DFT results

Formula & Space group & System & Theory & Remark & Result \\
\hline
Ag₃As₂O₈Sc & C2/m, no. 12 & uniaxial strain ∥ [010]: +3% & MACE-MPA-0 (machine-learned potential) & - & E(ε) − E(0) 3.406 meV per atom; σ (uniaxial, tension positive) 2.638 GPa \\
InO₃P & Cmc2₁, no. 36 & - & DFT-PBEsol & doubtful & hole conductivity effective mass (directional harmonic mean) 2.166 m₀ \\
AlAuLaSi₂ & I4mm, no. 107 & - & PET-OMat-S (machine-learned potential) & - & bulk modulus B 91 GPa \\
Mn₂PdSc₃ & P4/mmm, no. 123 & - & r2SCAN+SOC & - & net spin moment 1.09 Bohr magnetons per atom \\
Li₂Sr₂Te₅Th & C2/m, no. 12 & - & r2SCAN+SOC & - & hole conductivity effective mass (directional harmonic mean) 0.478 m₀ \\
Br₃ClCs₂InK & Pm, no. 6 & - & DFT (r2SCAN) & - & effective mass of electrons 0.62 m₀ \\
Na2Ca2AsP & P-4m2 & - & hybrid DFT (HSE06) & - & computed energy band gap 2.35 eV \\
cinnabar (HgS) & P3₂21, no. 154 & biaxially strained by +1.6% in the (112̄0) plane & r2SCAN+D3(BJ) & - & lowest q = 0 optical phonon frequency ν_opt (minus sign if imaginary) 35.61 1/cm \\
GaPdY₂ & Amm2, no. 38 & - & vdW-DF & - & DOS within ~0.2 eV of EF 0.863 states/eV per atom; average electron speed at the Fermi level 2.728 10⁵ m/s \\
CdS₅SeZn₅ & P3m1, no. 156 & - & DFT (LDA) & - & ΔEf -0.78 eV per atom \\
Mg3MnSe2Te2 & R3m & - & DFT (r2SCAN) & not the ground state & volume per atom 29.5 Å³/atom \\
Mg2ZnO3 & I4/mmm & at 4 GPa & DFT (r2SCAN) & - & computed minimum direct band gap 4.395 eV \\
ordered ZnS₀.₅Te₀.₅ & R3m, no. 160 & +1.8% shear, axes [0001] and [11̄00] & hybrid DFT (HSE06) & - & computed minimum direct band gap 1.240 eV; E(ε) − E(0) 0.598 meV per atom; shear stress τ 0.440 GPa \\
ordered Mo₀.₇₅W₀.₂₅Se₃ & P1̄, no. 2 & - & hybrid DFT (HSE06) & - & computed energy band gap 0.00 eV \\
HgSSnTe & C2/m, no. 12 & - & DFT-PBEsol & without LO-TO splitting & highest optical phonon frequency at Γ 171 1/cm \\
Nb₄Zr & C2/m, no. 12 & - & hybrid DFT (HSE06) & without LO-TO splitting & highest optical phonon frequency at Γ 167 1/cm \\